Calculated properties

Task: estimate the DFT-LDA result for orthorhombic barium calcium oxide (Ba2CaO3) (space group Immm).
Answer: formation energy -2.9 eV/atom

Task: estimate the r2SCAN+D4 result for trigonal silver copper fluoride (AgCuF6) (space group P312).
Answer: largest on-site spin moment 1.060 μ_B

Task: estimate the DFT-LDA result for monoclinic ordered Sn0.75Ge0.25S2 (space group C2) (remark: doubtful: it relaxed to a cell whose proportions differ from the given one's by over 8%).
Answer: directionally averaged hole effective mass (harmonic mean) 0.535 mₑ, Hill shear modulus 13.64 GPa, Young's modulus (Voigt–Reuss–Hill average) 34.31 GPa, maximum zone-centre phonon frequency ω_max of the modelled cell 389.8 cm^-1, mixing energy relative to GeS2 and SnS2 in the I-42d structure 0.571 meV per atom and Voigt-Reuss-Hill Poisson ratio ν_VRH 0.257

Task: estimate the r2SCAN+rVV10 result for Sc3NiIn2 (space group P4/mmm).
Answer: formation energy -0.6 eV/atom

Q: What does DFT (PBEsol) give for orthorhombic V3Pb intermetallic (space group Cmcm)?
A: The density is 9.546 g/cm^3, the average nearest-neighbor distance ⟨dNN⟩ is 2.519 angstrom, the length of lattice vector a is 5.589 angstrom, the b-axis length is 10.05 angstrom, the cell parameter along the c axis is 4.460 angstrom and the mean distance d_avg of the 12 nearest atoms from the V site is 2.794 angstrom.

Task: estimate the HSE06+BSE result for tetragonal ZnSc2GeN4 (space group I-4).
Answer: exciton binding energy (lowest direct state) 0.361 eV and refractive index at λ = 589 nm from the Bethe–Salpeter equation 2.561

Task: estimate the AM05 result for trigonal ordered Ga0.75Al0.25P0.25As0.75 (space group P3m1) (+1% biaxial strain in the (0001) plane).
Answer: V/N 22 A^3/atom

Q: What does HSE06 hybrid DFT give for BaCu2S2 (space group I41/amd)?
A: The calculated electronic band gap is 2.7 eV.
Experimentally, BaCu2S2 (α, Pnma) has a band gap of 2.3 eV.

Task: estimate the r2SCAN meta-GGA result for Na2ZnSiS2Se2 (space group Fmm2) (+2.4% biaxial strain in the (010) plane).
Answer: length of lattice vector a 7.720 angstrom, b-axis length 7.675 angstrom, cell parameter along the c axis 13.57 angstrom, density 2.987 g/cm^3, average nearest-neighbor distance ⟨dNN⟩ 2.380 angstrom and distance from silicon to the closest atom in its first coordination shell 2.158 angstrom

Q: What does r2SCAN meta-GGA give for triclinic AlInBeSe3S (space group P1)?
A: The V/N is 23 A^3/atom.

Q: What does r2SCAN meta-GGA give for tetragonal ScNbMoGa intermetallic (space group P4mm) (-0.5% biaxial strain in the (110) plane)?
A: The strain component in the direction normal to (110) is 0.455 %.

Task: estimate the r2SCAN+D3(BJ) result for trigonal TaHf2Se3Te3 (space group P3m1) (-4.5% biaxial strain in the (0001) plane).
Answer: strain component in the direction normal to (0001) 2.120 %